With Stillinger-Weber (force field), we obtain for Cd$_{2}$SSe (P3m1) (P3m1 atomic arrangement with 12% mixed pairs) an energy relative to the P3m1 order with 25% unlike pairs of 0.000 meV/atom.